When an In atom (bonded to 6 O at 2.08 to 2.42 Å) in amorphous In-Zn oxide (In:Zn = 2:1) (defect-free, quenched sample 5) is calculated with LAK on r2SCAN geometries (remark: such values missed their lab check, which had only other elements; a learned potential made the glass), the quadrupole coupling C_Q of ¹¹⁵In is -154 MHz.
We ran r²SCAN on interstitial Cl (Cl_i) diffusion in niobium trialuminide (space group I4/mmm, #139) (remark: not checked against measurements) and found that its migration barrier for diffusion within the (001) plane (without zero-point energy) is 0.69 eV and its migration barrier for diffusion within the (001) plane (with zero-point energy) is 0.67 eV.
When a surface Ti atom (bonded to 5 N, and to O of the adsorbate; 0.1 Å below the adsorbate-free surface's top heavy atom) beside intact adsorbed COS on clean (100) surface of TiN (at a coverage of 0.86/nm²) is calculated with PBEsol ΔSCF on r2SCAN+rVV10 geometries (remark: its lab check passed, but had no case like this), the core-level Ti 2p3/2 binding-energy shift (relative to the substrate's own line) is 0.17 eV.
When Ga on Al's site next to Ge on Al's site in alpha-Al2O3 (space group R-3c) (charge -1, atom: O with 2 Al at 1.81 to 1.83 Å, 1 Ga at 2.00 Å and 1 Ge at 2.30 Å, 2.0 Å from the defect) is calculated with r²SCAN, the Bader charge of O (ground state) is -1.54 e and the change in the Bader charge of O (from the perfect crystal) is 0.14 e.
We ran r2SCAN+rVV10 on the reaction Si-O + HCl → Si-Cl + H-O of one molecule with one Si-O bond in SiOₓ glass (x = 1.75, simulated as Si40O70) (at one 1.64 Å bond picked for a low product, with the attacked Si bonded to 3 O and 1 Si, and the leaving O to 2 Si at an angle of 139° to the bond) (remark: this method missed its lab check on reaction energies; the glass is a bond-switching model) and found that its free energy of reaction (each gas at 1 bar, 25 °C) is 0.21 eV, its free energy of reaction (each gas at 1 bar, 400 °C) is 0.77 eV and its free energy of reaction (each gas at 1 bar, 900 °C) is 1.48 eV.
We ran optB86b-vdW on r2SCAN geometries on vacancy-mediated Cr diffusion in ruthenium monosilicide (space group Pm-3m, #221) (substituting for Ru, as a complex with a vacant Ru site) (remark: not checked against measurements; an upper bound; sensitive to the numerical settings; activation energies built on it missed their lab check) and found that its migration barrier (in all three dimensions) is 3.39 eV and its top of the highest hop in which the guest moves (above the lowest guest-vacancy pair) is 3.11 eV.
We ran DD-RSH-CAM on Fe at the Cd position in CdMg3Te4 (space group P-43m, #215) (ordered alloy) and found that its distance from the Fe atom to its nearest neighbour, Te (charge +1) is 2.69 Å, its displacement of the Fe atom from the lattice site (charge +1) is 0.01 Å, its distance from the Fe atom to its nearest neighbour, Te (charge 0) is 2.76 Å and its displacement of the Fe atom from the lattice site (charge 0) is 0.01 Å.
When the metal with the most spin at an O vacancy holding one H (charge 0; with one electron trapped on metals) in amorphous InGaZnO4 (cooled at 270 K/ps) is calculated with HSE06 on r2SCAN geometries (remark: not checked against measurements; a learned potential made the glass; this method's Ga and In couplings were 30 to 70% too small in two measured radicals; the isotropic part lacks core polarization; such forms are almost never the stable ones; some sites may ionize in a larger cell; some sites aren't minima in HSE06; some sites have a separate and much higher structure than the next lower charge's), the isotropic ¹¹⁵In hyperfine coupling (mean over 15 sites where that is In) is 5640 MHz, the isotropic ¹¹⁵In hyperfine coupling (lowest of 15 sites where that is In) is 3045 MHz, the isotropic ¹¹⁵In hyperfine coupling (highest of 15 sites where that is In) is 7475 MHz, the scatter (1σ) of the isotropic ¹¹⁵In hyperfine coupling (over 15 sites where that is In) is 1486 MHz, the isotropic ¹¹⁵In hyperfine coupling (mean over the 5 sites where it's bonded to 3 O) is 5633 MHz and the isotropic ¹¹⁵In hyperfine coupling (mean over the 6 sites where it's bonded to 4 O) is 6380 MHz.